DFT results

4H-SiC, complex formed by a C vacancy and vanadium incorporated on the Si sublattice, 4H polytype, charge +1, spin 1, on the hexagonal site of C and the hexagonal site of Si, about C3v symmetry, nucleus: Si with 4 C at 1.88 to 1.89 Å, 3.28 Å from the atom with the most spin, mean of 3 alike / HSE (remark: the isotropic part lacks core polarization) / ²⁹Si isotropic hyperfine coupling constant -8.71 MHz / ²⁹Si anisotropic HFCC A_aniso (A∥ = A_iso + 2A_aniso) -0.78 MHz